| Crystal | System | Functional | Remark | Result |
|---|---|---|---|---|
| low-density a-InGaZnO4 (ρ = 5.53 g/cm³) | O atom (bonded to 1 In, 1 Ga and 1 Zn; 1.62 Å from the defect) at interstitial H (charge -1; as a hydroxyl; nearest metals Ga at 2.3 Å, Zn at 2.4 Å, Zn at 2.7 Å, Ga at 2.8 Å and In at 2.9 Å) | HSE06 on r2SCAN geometries | such values missed their lab check; a learned potential made the glass; metals trap two of the electrons, and in HSE06 such forms are almost never as stable as charge +1 | ¹⁷O quadrupole coupling C_Q (eQV_zz/h) 4.06 MHz |
| wurtzite GaN (0001) slab model (space group P63mc, 3 cation layers, no substrate) | 2×2 cell, with 3 × (OH⁻ added on the positive face and H⁺ added on the negative face) per 35 Å² cell | r2SCAN on r2SCAN+rVV10 geometries | not checked against measurements | surface energy σ (mean of both faces, relative to the crystal and free H2O at 0 K) 0.19 J m⁻²; energy with respect to bulk wurtzite (P63mc) and gas-phase H2O at 0 K 71.0 meV per cation |
| *CH3C(CH2)(CH3)N → *CH3C(CH3)N + *CH2 on the Al-terminated (110) facet of Al3Ta | - | rev-vdW-DF2 | not checked against measurements | reaction energy relative to isolated adsorbed species, without coadsorbate interactions 0.12 eV |
| the gas-phase dissociative electron attachment e⁻ + InMe2F → InMeF + CH3⁻ | - | B2GP-PLYP-D3(BJ)//ωB97X-D3(BJ) | not checked against measurements | thermochemical onset at 0 K 2.63 eV |
| a rearranged form of bare C54-TiSi2(001), after adsorbing 7.7 Cl per nm² | 1.57 nm² cell | r2SCAN+rVV10 | a rebuilt layer, which a real surface needn't reach; from a provisional projection | mean back-bond ICOHP before the modification step for surface titanium that takes up 1 added Cl (only bonds to silicon and titanium that remain intact) -1.85 eV; modified-surface average ICOHP of uncleaved back bonds to silicon and titanium, for surface titanium bound to 1 of the introduced chlorine atoms -1.51 eV |
| a-InGaZnO (In:Ga:Zn = 4:2:3) | O atom (bonded to 4 In; 3.01 Å from the defect) at interstitial H (charge +1; as a hydroxyl; nearest metals Zn at 2.3 Å, Zn at 2.6 Å, Zn at 2.7 Å, In at 2.8 Å and In at 2.8 Å) | DFT-r2SCAN | such values missed their lab check; a learned potential made the glass | ¹⁷O quadrupole coupling C_Q (eQV_zz/h) 1.85 MHz; asymmetry parameter of the nuclear quadrupole interaction 0.79 |
| reaction H2O* + Cl* → HCl* + OH* on the Ni/Si-terminated NiSi(111) surface | - | harmonic transition-state theory on RPBE//rev-vdW-DF2 | - | log10 of the site-normalized forward rate constant in s⁻¹ at unit coverages, 200 °C 8.5; log10 of the site-normalized forward rate constant in s⁻¹ at unit coverages, 300 °C 9.1; log10 of the site-normalized forward rate constant in s⁻¹ at unit coverages, 400 °C 9.6; common logarithm of the rate constant of the back reaction in s⁻¹ per site, at 300 °C and unit coverages 10.6 |
| D011 Al3Ni | averaged over orientations, single crystal with fully diffuse surfaces | RPBE + a Boltzmann size-effect model | not checked against measurements; its bulk resistivity comes from a calculation that missed its lab check | resistivity at 295 K for a film thickness of 5 nm 29.4 μΩ cm; resistivity at 295 K for a film thickness of 10 nm 21.9 μΩ cm; resistivity at 295 K for a film thickness of 20 nm 17.9 μΩ cm; resistivity at 295 K for a film thickness of 50 nm 15.4 μΩ cm |
| boron incorporated interstitially at the coincidence phase boundary between (111)-oriented Al3Sc and N-terminated, (111)-oriented TiN | one solute atom per 0.87 nm², matched at 1:4 surface cells, rotated by 0°, TiN strained by -3.4% and -3.4% | RPBE | not checked against measurements; an idealized interface, with no sites tried inside the TiN | interstitial segregation energy from bulk Al3Sc at the lowest-energy segregation site (negative if exothermic) 0.13 eV |
| methylated amorphous SiO2 (a model of SiOCH), with 2.8 Si-CH3 and 1.4 OH per nm² | reaction O-H* + WF6 → O-WF5* + HF, 1.45 nm² cell | HSE06-D3(BJ)//r2SCAN+rVV10 | not checked against measurements; one patch of a glass that a learned potential made; the slab may have a lower form | reaction energy to the adsorbed products, relative to the separated reactants -0.42 eV; energy of the separated products relative to the separated reactants -0.37 eV; product desorption energy 0.06 eV |
| gaseous SiMe3(StBu) | name: (tert-butanethiolato)trimethylsilane | ωB97M-V//ωB97X-D3(BJ) | not checked against measurements; spin-contaminated | vertical detachment energy of the anion (weakly bound fragments) 3.06 eV |
| RhF6 (solid) | molecular crystal, space group Pnma, 4 formula units per primitive cell, hypothetical packing copied from the Ir analogue | rev-vdW-DF2 | this method missed its lab check on differences between like compounds | Δ_subE_ZPE -2.0 kJ/mol |